DFT results

Crystal	Space group	System	Theory	Remark	Anisotropic component (A∥ − A_iso)/2 of the ⁹¹Zr hyperfine tensor [MHz]
monoclinic ZrO₂	P2₁/c	substitutional lanthanum impurity at the zirconium site neighboring a substitutional gallium impurity at the zirconium site (La_Zr–Ga_Zr), charge -1, spin 1/2, about C1 symmetry, nucleus: Zr with 7 O at 2.02 to 2.34 Å, 2.14 Å from the atom with the most spin	hybrid DFT (HSE06)	this charge is never the stable one; the isotropic part lacks core polarization	-1.12